DFT results

LaCuF₆ [R3̄m] was studied in PBEsol+SOC, where its effective mass of electrons equals 1.10 m0.

Na₄BaAs₂ [R3̄m] (+2% (101̄0) biaxial strain) was studied in r²SCAN, where its effective mass of electrons equals 0.13 m0.

Within N12, InGaTa₂O₈ [Cm] (remark: doubtful) is found to have an effective mass of electrons of 2.85 m0.

zircon-type ScPO4 [I41/amd] (+0.8% uniaxial strain along [100]) was studied in PBEsol (remark: doubtful), where its effective mass of electrons equals 3.72 m0.

Within PBEsol, CdBi₂S₄ [C2/m] is found to have an effective mass of electrons of 0.25 m0.

Within TASK, AuAlTiSe₄ [I4̄] (remark: doubtful) is found to have an effective mass of electrons of 0.50 m0.

Within PBEsol, Ca₃WO₆ [Fm3̄m] (at 3 gigapascals) (remark: doubtful) is found to have an effective mass of electrons of 0.82 m0.

Within BLYP, Na₂Li₂MgZnTe₄ [Cm] is found to have an effective mass of electrons of 0.17 m0.

Within optB88-vdW, C8H6N2S6 [P21/c] is found to have an effective mass of electrons of 0.79 m0.

Within r²SCAN+rVV10, PbSiO₃ [Pmmn] (at the lattice parameters of PbCO₃) (remark: doubtful: two programs disagree under rev-vdW-DF2) is found to have an effective mass of electrons of 0.96 m0.

LaNa2BiS4 [P-1] was studied in r²SCAN, where its effective mass of electrons equals 0.94 m0.

Within PBEsol, PbGeTeO6 [P312] is found to have an effective mass of electrons of 0.41 m0.

Within r²SCAN+D3(BJ), C₄H₉Cl₂F₃O₃PSeSb [P2₁/c] (at the lattice parameters of C₄H₉Cl₂F₃O₃PSSb) (remark: doubtful: two programs disagree under rVV10) is found to have an effective mass of electrons of 2.05 m0.

ScOI [C2/m] (-2% (100) biaxial strain) was studied in r²SCAN+D3(BJ), where its effective mass of electrons equals 1.53 m0.

InSbSeTe₂ [R3m] was studied in TPSS (remark: doubtful: the gap is so narrow that the bands may be inverted), where its effective mass of electrons equals 0.10 m0.

Within r²SCAN, Ba₂ZrPbO₆ [C2/m] is found to have an effective mass of electrons of 0.37 m0.

Ti₂RuNiP₂ [I4̄2d] was studied in vdW-DF3-opt1, where its effective mass of electrons equals 1.16 m0.

SrMg₃SnN₄ [Cm] was studied in MS-PBEl, where its effective mass of electrons equals 0.19 m0.

Within HSE06, cubic Ba₂BiTaO₆ is found to have an effective mass of electrons of 0.70 m0.

C₁₀H₅Cl₂NO₂ [P1̄] (at 1 gigapascals) was studied in r²SCAN+D3(BJ) (remark: doubtful), where its effective mass of electrons equals 4.88 m0.

wurtz-stannite Cu₂ZnGeSe₄ was studied in rSCAN (remark: doubtful: the gap is so narrow that the bands may be inverted), where its effective mass of electrons equals 0.06 m0.

MnPtO₄ [C2/m] was studied in vdW-DF2 (remark: doubtful), where its effective mass of electrons equals 1.73 m0.

Within SCAN+rVV10, C3H12AlN [R3m] (remark: doubtful) is found to have an effective mass of electrons of 1.69 m0.

Zn₃CdGa₂N₂O₄ [P1] (uniaxial strain ε = +1.5% along [100]) was studied in GLLB-SC, where its effective mass of electrons equals 0.19 m0.

Within r²SCAN-L, K4WO5 [I4] (+1% biaxial strain in the (110) plane) is found to have an effective mass of electrons of 0.73 m0.

C₃₄H₄₄ [P1̄] (at 4.5 gigapascals) was studied in LDA, where its effective mass of electrons equals 2.03 m0.

Within OFR2, 15R-SiC [R3m] (-1.6% uniaxial strain along [1-100]) is found to have an effective mass of electrons of 0.35 m0. In experiments on unstrained SiC (15R, R3m), the electron mass is 1 m_e.

Ba₂Bi₂O₅ [P2₁/c] (at 1.5 gigapascals) was studied in r²SCAN, where its effective mass of electrons equals 0.56 m0.

Cu₂ZnSiS₂Se₂ [Fmm2] was studied in HSE06, where its effective mass of electrons equals 0.20 m0.

orthorhombic tridymite (SiO₂) [C222₁] (shear strain of +1.8% between the [001] and [100] directions) was studied in PBEsol, where its effective mass of electrons equals 0.55 m0. Experimentally, SiO2 (amorphous) has an electron mass of 0.5 m_e (film, tunnelling effective mass, thermally grown thin oxide, Fowler-Nordheim tunnelling).

Within LAK, CdSnO₃ [R3̄c] is found to have an effective mass of electrons of 0.20 m0.

Na₂FeC₅N₆H₄O₃ [Pnnm] (-3% (001) biaxial strain) was studied in HSE06, where its effective mass of electrons equals 9.24 m0.